Compound, Space group, Functional, Remark, Result
Na2FeReO6, No. 148, r²SCAN+U, -, energy above hull 60 meV/atom; density 5.77 g/cm³; formation energy with spin-orbit coupling -1.901 eV/atom
Zr3O, R-3c, r2SCAN, "metallic, and in good metals electrons carry most of the heat", electronic thermal conductivity by Wiedemann Franz at 300 K 13 W/(m K); bulk over shear modulus 2.19; longitudinal sound speed 5.80 km/s; transverse sound speed 3.09 km/s; mean sound speed 3.45 km/s; Debye temperature 392 K; minimum lattice thermal conductivity 0.97 W/(m K)